DFT results

Within r2SCAN, RhAu₇ (Fm-3m, No. 225) is found to have an absorption of a small sphere in water (400 to 700 nm) of 20 μm²/μm³ and an absorption of a small sphere in water (700 to 1350 nm) of 2.8 μm²/μm³.

Sc₆AsTe₃Se₂ (C2/m, No. 12) was studied in r2SCAN, where its absorption of a small sphere in water (400 to 700 nm) equals 17 μm²/μm³ and its absorption of a small sphere in water (700 to 1350 nm) equals 13 μm²/μm³.

Mg₂CuGa₆ (C2/m, No. 12) was studied in r2SCAN, where its absorption of a small sphere in water (400 to 700 nm) equals 7.1 μm²/μm³ and its absorption of a small sphere in water (700 to 1350 nm) equals 1.9 μm²/μm³.

Within r2SCAN, Sr₃Cu₄Zn₇ (C2/m, No. 12) is found to have an absorption of a small sphere in water (400 to 700 nm) of 29 μm²/μm³ and an absorption of a small sphere in water (700 to 1350 nm) of 4.8 μm²/μm³.

Within r2SCAN, Mg₃Au₂Bi (P4/mmm, No. 123) is found to have an absorption of a small sphere in water (400 to 700 nm) of 12 μm²/μm³ and an absorption of a small sphere in water (700 to 1350 nm) of 1.8 μm²/μm³.

Within r2SCAN, NiGeTe (Pmn2₁, No. 31) is found to have an absorption of a small sphere in water (400 to 700 nm) of 10 μm²/μm³ and an absorption of a small sphere in water (700 to 1350 nm) of 3.1 μm²/μm³.

anti-CdI2-type Ti₂O was studied in r2SCAN, where its absorption of a small sphere in water (400 to 700 nm) equals 16 μm²/μm³ and its absorption of a small sphere in water (700 to 1350 nm) equals 4.9 μm²/μm³.

PdAu2Sn4 (R-3m) was studied in r2SCAN, where its absorption of a small sphere in water (400 to 700 nm) equals 12 μm²/μm³ and its absorption of a small sphere in water (700 to 1350 nm) equals 3.3 μm²/μm³.

Mg₂Ni₁₂P₇ (P-6, No. 174) was studied in r2SCAN, where its absorption of a small sphere in water (400 to 700 nm) equals 20 μm²/μm³ and its absorption of a small sphere in water (700 to 1350 nm) equals 6.5 μm²/μm³.

Within r2SCAN, V2RuB2 (Cmmm) is found to have an absorption of a small sphere in water (400 to 700 nm) of 9.2 μm²/μm³ and an absorption of a small sphere in water (700 to 1350 nm) of 4.1 μm²/μm³.

Within r2SCAN, ZrCoGe3 (Cmmm) is found to have an absorption of a small sphere in water (400 to 700 nm) of 11 μm²/μm³ and an absorption of a small sphere in water (700 to 1350 nm) of 4.6 μm²/μm³.

Sr₂AlSi (P2₁/m, No. 11) was studied in r2SCAN, where its absorption of a small sphere in water (400 to 700 nm) equals 16 μm²/μm³ and its absorption of a small sphere in water (700 to 1350 nm) equals 5.2 μm²/μm³.